Simulation summary

When thermal ALD of MoSi2 on Si-terminated hexagonal MoSi2(10-11) from Mo(N(CH3)2)4, then SiH3N(CH3)2 (doses: 10 Pa for 2 s then 100 Pa for 10 s, with 5 s purges) is calculated with a mean-field microkinetic model on r²SCAN+rVV10//rev-vdW-DF2 (worse than guessing on published processes) (remark: this model missed its lab check; growth from the precursor alone may be false; the model has no sink for the precursor's carbon, so any that stays limits growth; saturation is unsure, as dense layers rebuild the surface; unlimited, CVD-like growth from an endless supply of gas, off the film's composition, with solid MoC favoured), the net Mo atom uptake per ALD cycle at 400 °C is 120000 atoms/nm² and the net Si atom uptake per ALD cycle at 400 °C is 180 atoms/nm².
We ran a mean-field microkinetic model on optB88-vdW//rev-vdW-DF2 (worse than guessing on published processes) on two-step (AB) thermal ALD of Mo on single-crystal Mo(111), A = MoF6, B = CH3OH (doses: 10 Pa for 2 s then 100 Pa for 10 s, with 5 s purges) (remark: this model missed its lab check; saturation is unsure, as dense layers rebuild the surface; no growth of Mo, with solid MoF3 favoured; that may be false, as this functional puts deposition too far uphill) and found that its net Mo atom uptake per ALD cycle at 200 °C is 0.00 atoms/nm².